Computed values

1. TiWO$_{5}$ (Pmc2$_{1}$, No. 26): GGA-PBEsol lattice parameter a 3.381 Å, lattice parameter b 11.71 Å, lattice parameter c 5.615 Å, D$_{calc}$ 4.656 g/cm3, mean nearest-neighbor separation 1.791 Å, shortest O nearest-neighbour distance 1.722 Å
2. Cu$_{2}$ZnGeTe$_{4}$ (I$\bar{4}$, No. 82), +1% uniaxial strain along [001]: r²SCAN lattice parameter a 6.002 Å, lattice parameter c 12.11 Å, D$_{calc}$ 5.904 g/cm3, mean nearest-neighbor separation 2.582 Å, shortest Te nearest-neighbour distance 2.558 Å, maximum first-shell bond length around tellurium 2.649 Å [lab value: unstrained Cu2ZnGeTe4 (stannite, I-42m): density 6.067 g/cm³ (300 K, X-ray)]
3. C26H8Br2F14N2O4 (P-1): HSE06+D3 lattice parameter a 5.338 Å, D$_{calc}$ 2.135 g/cm3, mean nearest-neighbor separation 1.287 Å, shortest Br nearest-neighbour distance 1.882 Å, maximum first-shell bond length around bromine 1.882 Å
4. ordered Ba$_{1.5}$Ca$_{0.5}$GeO$_{4}$ (P$\bar{3}$m1, No. 164): HSE lattice parameter a 5.911 Å, lattice parameter c 7.475 Å, D$_{calc}$ 5.325 g/cm3
5. LaAu$_{6}$Si$_{2}$ (P4/mmm, No. 123): GGA-PBEsol lattice parameter a 4.316 Å, lattice parameter c 8.764 Å, D$_{calc}$ 14.01 g/cm3, mean nearest-neighbor separation 2.644 Å
6. Cu2MoCl6 (R-3): r2SCAN+D3(BJ) lattice parameter a 6.203 Å, lattice parameter c 17.37 Å, D$_{calc}$ 3.750 g/cm3, mean nearest-neighbor separation 2.233 Å, shortest Cl nearest-neighbour distance 2.211 Å, maximum first-shell bond length around chlorine 2.410 Å
7. TiSiGe (P2/c), -1.5% biaxial strain in the (010) plane: r²SCAN lattice parameter a 4.802 Å, lattice parameter b 8.692 Å, lattice parameter c 4.798 Å, D$_{calc}$ 5.662 g/cm3, mean nearest-neighbor separation 2.539 Å, shortest Ti nearest-neighbour distance 2.545 Å
8. Mg$_{3}$CdZn$_{3}$O$_{7}$ (R3m, No. 160), -1.2% biaxial strain in the (0001) plane: r²SCAN lattice parameter a 3.221 Å, lattice parameter c 57.19 Å, D$_{calc}$ 4.784 g/cm3, mean nearest-neighbor separation 1.973 Å, shortest O nearest-neighbour distance 1.941 Å, maximum first-shell bond length around oxygen 2.204 Å
9. MnP-type MoAs (Pnma), +0.75% uniaxial strain along [010]: r²SCAN lattice parameter a 6.025 Å, lattice parameter b 3.406 Å, lattice parameter c 6.362 Å, D$_{calc}$ 8.694 g/cm3, mean nearest-neighbor separation 2.537 Å, shortest As nearest-neighbour distance 2.537 Å
10. Rb$_{2}$CuPo$_{2}$ (Ibam, No. 72), +0.5% biaxial strain in the (001) plane: r²SCAN lattice parameter a 7.654 Å, lattice parameter b 14.98 Å, lattice parameter c 7.091 Å, D$_{calc}$ 5.331 g/cm3, mean nearest-neighbor separation 3.091 Å, shortest Po nearest-neighbour distance 2.714 Å
11. epsilon-Ti2N (P42/mnm), -1.5% uniaxial strain along [001]: r²SCAN lattice parameter a 4.951 Å, lattice parameter c 2.977 Å, D$_{calc}$ 4.995 g/cm3, mean nearest-neighbor separation 2.058 Å, shortest N nearest-neighbour distance 2.058 Å, maximum first-shell bond length around nitrogen 2.079 Å [lab value: unstrained Ti2N (P42/mnm): density 4.913 g/cm³ (X-ray density); unstrained Ti2N (anti-rutile type, P42/mnm): a = 4.943, c = 3.036 Å (298 K)]
12. sudovikovite (platinum diselenide), +0.5% uniaxial strain along [11-20]: r2SCAN+D3(BJ) lattice parameter a 3.734 Å, lattice parameter c 5.178 Å, D$_{calc}$ 9.347 g/cm3, mean nearest-neighbor separation 2.513 Å, shortest Se nearest-neighbour distance 2.513 Å, maximum first-shell bond length around selenium 2.517 Å [lab value: unstrained PtSe2 (Cd(OH)2 type, P-3m1): a = 3.728, c = 5.081 Å (293 K, X-ray powder diffraction); unstrained PtSe2 (P-3m1): density 9.53 g/cm³]
13. Ba$_{2}$TiSnO$_{6}$ (Fm$\bar{3}$m, No. 225): GGA-PBEsol lattice parameter a 8.094 Å, D$_{calc}$ 6.729 g/cm3, mean nearest-neighbor separation 2.160 Å, shortest Sn nearest-neighbour distance 2.076 Å, maximum first-shell bond length around tin 2.076 Å
14. Sr2ZrTiO6 (Fm-3m): r²SCAN lattice parameter a 8.048 Å, D$_{calc}$ 5.228 g/cm3, mean nearest-neighbor separation 2.143 Å
15. ordered InP$_{0.2}$As$_{0.8}$ (Imm2, No. 44), +2.25% biaxial strain in the (100) plane: r²SCAN lattice parameter a 4.234 Å, lattice parameter b 21.94 Å, lattice parameter c 6.199 Å, D$_{calc}$ 5.218 g/cm3, mean nearest-neighbor separation 2.633 Å, shortest P nearest-neighbour distance 2.598 Å
16. In$_{5}$N$_{2}$Sb$_{3}$ (Imm2, No. 44): r²SCAN lattice parameter a 3.484 Å, lattice parameter b 24.53 Å, lattice parameter c 5.523 Å, D$_{calc}$ 6.807 g/cm3, mean nearest-neighbor separation 2.483 Å, shortest N nearest-neighbour distance 2.132 Å